Computed values

Mg4SSe2Te in Pmm2 was studied in PW91, where its volume equals 28 Å³ per atom.

monoclinic HfZrO4 (HZO) in P21/m (+2% biaxial strain in the (001) plane, other dimensions held) was studied in DFT (PBE), where its hole mass (harmonic mean over directions) equals 1.237 m_e.

orthorhombic NiAl2 in Immm (+1.2% shear strain between [010] and [001]) was studied in DFT (PBE), where its calculated band gap equals 0.0 eV.

PbHgSSe in R3m was studied in PET-MAD-S 1.6 (machine-learned potential) (remark: doubtful: it includes the strain energy of another functional's geometry), where its formation energy equals -0.3 eV per atom.